{"formula": "WMoS₄", "case": "ultrathin sheet", "xc": "PBEsol", "ionization potential [eV]": 5.86}
{"formula": "MgCdBr₄", "case": "ultrathin sheet", "xc": "PBE", "ionization potential [eV]": 7.23}